DFT results

Pd3Zn3Al2 (P-62m) / DFT (r2SCAN) / Vzz(Pd): -7.12 ×10²¹ V/m² / electric field gradient asymmetry η at the palladium nucleus: 0.11 / size of the Pd NMR quadrupolar coupling CQ: 114 MHz / highest zero-field quadrupole resonance frequency of the Pd nuclei: 34.0 MHz / Vzz(Zn): -5.32 ×10²¹ V/m² / electric field gradient asymmetry η at the zinc nucleus: 0.46
Mn1 Pt6 Ti1 (P4/mmm) / DFT (r2SCAN) / Vzz(Ti): -0.31 ×10²¹ V/m² / electric field gradient asymmetry η at the titanium nucleus: 0.00 / size of the Ti NMR quadrupolar coupling CQ: 1.88 MHz / highest zero-field quadrupole resonance frequency of the Ti nuclei: 0.402 MHz / Vzz(Mn): 0.71 ×10²¹ V/m² / electric field gradient asymmetry η at the manganese nucleus: 0.00
Bi2 Ni1 O6 Pd1 (P2_1/c) / r2SCAN+U / Vzz(Bi): 9.87 ×10²¹ V/m² / electric field gradient asymmetry η at the bismuth nucleus: 0.55 / size of the Bi NMR quadrupolar coupling CQ: 101 MHz / highest zero-field quadrupole resonance frequency of the Bi nuclei: 16.4 MHz / Vzz(Ni): -1.31 ×10²¹ V/m² / electric field gradient asymmetry η at the nickel nucleus: 0.81
Mo2 Pd1 V3 (P4/mmm) / DFT (r2SCAN) / Vzz(Mo): 3.50 ×10²¹ V/m² / electric field gradient asymmetry η at the molybdenum nucleus: 0.00 / size of the Mo NMR quadrupolar coupling CQ: 1.86 MHz / highest zero-field quadrupole resonance frequency of the Mo nuclei: 0.559 MHz / Vzz(Pd): -4.20 ×10²¹ V/m² / electric field gradient asymmetry η at the palladium nucleus: 0.00
C4H12N12Na2O6 (C2/m) / r2SCAN+rVV10 / Vzz(Na): 0.27 ×10²¹ V/m² / electric field gradient asymmetry η at the sodium nucleus: 0.87 / size of the Na NMR quadrupolar coupling CQ: 0.674 MHz / highest zero-field quadrupole resonance frequency of the Na nuclei: 0.377 MHz
Y3MgN (Cmmm) / DFT (r2SCAN) / Vzz(Mg): 0.77 ×10²¹ V/m² / electric field gradient asymmetry η at the magnesium nucleus: 0.15 / size of the Mg NMR quadrupolar coupling CQ: 3.73 MHz / highest zero-field quadrupole resonance frequency of the Mg nuclei: 1.11 MHz / Vzz(N): -0.36 ×10²¹ V/m² / electric field gradient asymmetry η at the nitrogen nucleus: 0.12
Lu5 Tl3 (P6_3/mcm) / DFT (r2SCAN) / Vzz(Tl): 38.7 ×10²¹ V/m² / electric field gradient asymmetry η at the thallium nucleus: 0.24
Cu2 La1 O2 S2 Y1 (P4mm) / DFT (r2SCAN) / Vzz(Cu): -1.08 ×10²¹ V/m² / electric field gradient asymmetry η at the copper nucleus: 0.36 / size of the Cu NMR quadrupolar coupling CQ: 5.72 MHz / highest zero-field quadrupole resonance frequency of the Cu nuclei: 2.92 MHz / Vzz(O): -1.48 ×10²¹ V/m² / electric field gradient asymmetry η at the oxygen nucleus: 0.38
Ba2 Mg1 (I4/mmm) / DFT (r2SCAN) / Vzz(Ba): 0.00 ×10²¹ V/m² / Vzz(Mg): 0.31 ×10²¹ V/m² / electric field gradient asymmetry η at the magnesium nucleus: 0.00 / size of the Mg NMR quadrupolar coupling CQ: 1.48 MHz / highest zero-field quadrupole resonance frequency of the Mg nuclei: 0.444 MHz
Rb3Ag2NpBr9 (P-3m1) / r2SCAN+U / Vzz(Ag): 1.91 ×10²¹ V/m² / electric field gradient asymmetry η at the silver nucleus: 0.04
Al1 Mo1 P1 (I4mm) / DFT (r2SCAN) / Vzz(Mo): -0.73 ×10²¹ V/m² / electric field gradient asymmetry η at the molybdenum nucleus: 0.00 / size of the Mo NMR quadrupolar coupling CQ: 0.388 MHz / highest zero-field quadrupole resonance frequency of the Mo nuclei: 0.116 MHz / Vzz(Al): -2.36 ×10²¹ V/m² / electric field gradient asymmetry η at the aluminum nucleus: 0.00
Ag1 F8 Li2 Sn1 (Cmmm) / DFT (r2SCAN) / Vzz(Sn): -6.52 ×10²¹ V/m² / electric field gradient asymmetry η at the tin nucleus: 0.73